crystal	system	functional	remark	core-level Ga 2p binding-energy shift (relative to its element's mean in the defect-free film) [eV]
non-crystalline InGaZnO4	Ga atom (with a share of the trapped electrons; neighbours O at 1.92, 1.97 and 1.98 Å; nearest metal Ga at 2.60 Å; 2.16 Å from the defect) at an O vacancy holding one H (charge -1; as H on metal; the missing O was bonded to 1 In, 1 Ga and 1 Zn; nearest metals Zn at 2.0 Å, In at 2.1 Å, Ga at 2.2 Å, Ga at 2.6 Å and Ga at 2.9 Å)	LAK ΔSCF on r2SCAN geometries	not checked against measurements; a learned potential made the glass; it may ionize in a larger cell; metals trap two of the electrons, and in HSE06 such forms are almost never as stable as charge +1; without the cell's charged background, about 0.2 eV higher per unit of positive charge	-0.69
non-crystalline Ga2O3	Ga atom (with a share of the trapped electrons; neighbours O at 1.90, 1.94, 2.07 and 2.34 Å; nearest metal Ga at 2.46 Å; 1.66 Å from the defect) at an O vacancy (charge 0; the missing O was bonded to 3 Ga; nearest metals Ga at 1.1 Å, Ga at 1.7 Å, Ga at 2.6 Å, Ga at 3.1 Å and Ga at 3.5 Å)	HSE06 ΔSCF on r2SCAN geometries	not checked against measurements; a learned potential made the glass	-0.01